PET-OMAD-S (machine-learned potential) gives AuCdPd₄W₂ (space group R3̄m) (1 + 1 superlattice) a formation energy of 0.0 eV/atom. DFT (PBEsol) predicts that S₄VZn₂ (space group I4̄) has a net magnetic moment of 0.1 μB/atom. rSCAN gives Fe2PtPdSiGe (space group P4mm) (2 + 2 superlattice) a net magnetic moment of 0.7 μB/atom. WC gives MnNi₂Ta (space group I4/mmm) (remark: doubtful: it includes the strain energy of another functional's geometry) a formation energy of -0.2 eV/atom. rev-vdW-DF2 gives Pt₂Se₆Ti (space group R3̄) a computed band gap of 0.0 eV. TM predicts that Nb₂NiPt (space group Pmm2) (1 + 1 superlattice) has a formation energy of -0.4 eV/atom. DFT-LDA gives SSeZn₂ (space group P4/mmm) (3 + 3 superlattice) a density of states within about 0.4 eV of the Fermi level of 0.260 states/eV per atom. HSE06 hybrid DFT predicts that D022 NbPd3 (space group I4/mmm) has a computed band gap of 0.0 eV. DFT (PBEsol) predicts that N₄OsRu (space group P2/m) (1 + 1 superlattice) has a transverse speed of sound in a polycrystal of 4.438 km/s and an elastic Debye temperature of 709.3 K. PET-OMAD-S (machine-learned potential) predicts that BCW (space group P2/m) (1 + 1 superlattice) has a bulk modulus of 361 GPa. rev-vdW-DF2 gives Al2SeSBr2 (space group Pm) a shear modulus (Hill average) of 13.48 GPa, a Young's modulus (Hill average) of 34.48 GPa, a highest zone-centre vibration of the computed cell of 478.7 cm⁻¹, a median energy of the optical transitions of 6.769 eV and a Poisson's ratio (Hill average) of 0.279. MACE-MPA-0 (machine-learned potential) predicts that Al₃Co₂Fe₂Si (space group P4mm) (2 + 2 superlattice) has a bulk modulus of 198 GPa. PET-MAD-S 1.6 (machine-learned potential) gives AlGaN₂ (space group P3m1) (3 + 3 superlattice) a volume of 11 Å³/atom. PBEsol+DMFT predicts that TaTi (space group Pm-3m) (1 + 1 superlattice) has a largest lasting moment of a d shell in the paramagnet of 0.286 μB, a largest instantaneous moment of a d shell of 1.643 μB and a mass enhancement of the quasiparticles of 1.142. DFT-LDA gives CaHgGe (space group P63/mmc) (remark: doubtful: it includes the strain energy of another functional's geometry) a formation energy of -0.7 eV/atom. rev-vdW-DF2 gives manganese disulfide (MnS₂) (space group P3̄m1) a net magnetic moment of 0.9 μB/atom. r2SCAN meta-GGA predicts that RuPtCuAl3 (space group Cmmm) (2 + 2 superlattice) has a formation energy of -0.7 eV/atom. In the lab, AlN (P63mc) shows a C44 of 118 GPa (hexagonal, single crystal, 298 K), a Poisson's ratio of 0.238 (ceramic, hot pressed, 1% porosity), a Knoop hardness of 1200 kgf/mm² (wurtzite, 300 K), a longitudinal speed of sound of 10800 m/s, a transverse speed of sound of 6333 m/s (wurtzite) and a Debye temperature of 1150 K (wurtzite). PET-MAD-S 1.6 (machine-learned potential) predicts that w-aluminum nitride has an elastic constant C44 of 117.7 GPa, a Poisson's ratio (Hill average) of 0.231, a Vickers hardness (empirical estimate) of 19.10 GPa, a longitudinal speed of sound in a polycrystal of 10.51 km/s, a transverse speed of sound in a polycrystal of 6.220 km/s and an elastic Debye temperature of 939.5 K. r2SCAN meta-GGA gives CoGeIr (space group P4/nmm) (remark: doubtful: the cells may be in different spin or electronic states, so their differences needn't come from the stated change) a reflectance at 589 nm of 52.76 %, a refractive index at 589 nm of 3.610, an extinction coefficient at 589 nm of 3.052, a refractive index at 193 nm of 1.945 and an extinction coefficient at 193 nm of 2.215. HSE06 hybrid DFT predicts that NaInSe2 (space group R-3m) has a computed band gap of 1.9 eV. LAK gives defect chalcopyrite HgGa2S4 (space group I-4) (remark: doubtful: it includes the strain energy of another functional's geometry) a formation energy of -0.7 eV/atom. r2SCAN meta-GGA predicts that C₂GeSi₂Sn (space group Pmm2) (2 + 2 superlattice) has a mean distance from Sn to its 4 nearest neighbours of 2.355 Å. In experiments on ZnSe (F-43m), the bulk modulus is 64.7 GPa (zincblende, low-temperature limit). AFQMC predicts that zinc-blende ZnSe has a bulk modulus of 66 GPa. MN15 predicts that PbSnTe2 (space group R3m) has a computed band gap of 1.7 eV. MS-PBEl gives MnNi₆Sn (space group P4/mmm) (1 + 1 superlattice) a density of states within about 0.4 eV of the Fermi level of 0.611 states/eV per atom, a spin polarisation near the Fermi level of -20.38 % and a largest spin moment on one atom of 3.487 μB. DFT-LDA gives CoCu₃ (space group I4/mmm) a net magnetic moment of 0.3 μB/atom. HSE06 hybrid DFT predicts that CZn₂ (space group Fm3̄m) has a median energy of the optical transitions of 5.318 eV. evGW0@PBEsol gives BCuSSe (space group P4̄) (2 + 2 superlattice) a median energy of the optical transitions of 5.938 eV. r2SCAN meta-GGA predicts that CoIn₄Rh (space group Pmmm) (2 + 2 superlattice) has a volume of 20 Å³/atom. BLYP predicts that NbTaCo3Ir (space group R3m) has a density of states within about 0.4 eV of the Fermi level of 1.405 states/eV per atom, a spin polarisation near the Fermi level of -17.84 % and a largest spin moment on one atom of 0.634 μB. HSE06 hybrid DFT predicts that BiCs₂S₄Sb (space group R3m) (1 + 1 superlattice) has a computed band gap of 1.1 eV. PET-MAD-S 1.6 (machine-learned potential) gives AsHfV₂ (space group Cmcm) a formation energy of -0.6 eV/atom.